Simulation summary

Task: estimate the hybrid DFT (HSE06) result for monoclinic Cu2SiSe2S (space group Cc).
Answer: formation energy per atom -0.45 eV per atom